{"compound": "orthorhombic TiMnO₃", "space_group": "Pnma, #62", "method": "DFT-r2SCAN", "magnetisation with non-collinear order allowed [T]": 0.00, "net magnetic moment per magnetic atom with unconstrained spin directions [μ_B]": 0.00}
{"compound": "rhombohedral MnMgN₂", "space_group": "R-3m, #166", "method": "DFT-r2SCAN", "magnetisation with non-collinear order allowed [T]": 0.00, "stabilization energy of the lowest collinear or noncollinear state relative to the ferromagnet [meV per magnetic atom]": 40}
{"compound": "Fe3O4", "space_group": "Cmcm", "method": "r²SCAN+U", "magnetisation with non-collinear order allowed [T]": 0.00, "net magnetic moment per magnetic atom with unconstrained spin directions [μ_B]": 0.00}
{"compound": "La2Mn3Cu9As7", "space_group": "P-6", "method": "DFT-r2SCAN", "magnetisation with non-collinear order allowed [T]": 0.00, "stabilization energy of the lowest collinear or noncollinear state relative to the ferromagnet [meV per magnetic atom]": 110}
{"compound": "hexagonal MnPtGa", "space_group": "P63/mmc", "method": "DFT-r2SCAN", "magnetisation with non-collinear order allowed [T]": 0.94, "stabilization energy of the lowest collinear or noncollinear state relative to the ferromagnet [meV per magnetic atom]": 4}
{"compound": "cubic Cu₃Gd₃Sb₄", "space_group": "I-43d, #220", "method": "DFT-r2SCAN", "magnetisation with non-collinear order allowed [T]": 0.00, "stabilization energy of the lowest collinear or noncollinear state relative to the ferromagnet [meV per magnetic atom]": 9}